DFT results

| Formula | Functional | Remark | Ea relative to separately adsorbed reactants [eV] |
|---|---|---|---|
| surface reaction AlH3Cl_ads + Cu_ads → AlH2Cl_ads + CuH_ads on Al-terminated θ-CuAl2(001) | optB88-vdW//rev-vdW-DF2 | the same calculation in rev-vdW-DF2 missed its lab check; the surface itself rearranges; the saddle has no imaginary mode on a rigid slab | 0.27 |